We ran r²SCAN+rVV10 on a Pca2_1 ZrO2(111) ferroelectric capacitor with V(111) electrodes under short-circuit boundary conditions (6 cation planes thick, bcc V strained to fit the film, abrupt single-domain model, polarization counted from cubic fluorite, at the interface that the polarization points toward) (remark: not checked against measurements; an electrode reconstructed) and found that its number of contacts from film O to electrode V, normalized by interface area is 10.9 per nm², its minimum d(O–V) across the interface (film O, electrode V) is 1.88 Å, its mean separation of film O and electrode V atoms in contact across the interface is 1.99 Å, its number of contacts from film Zr to electrode V, normalized by interface area is 39.4 per nm², its minimum d(Zr–V) across the interface (film Zr, electrode V) is 2.77 Å and its mean separation of film Zr and electrode V atoms in contact across the interface is 3.41 Å.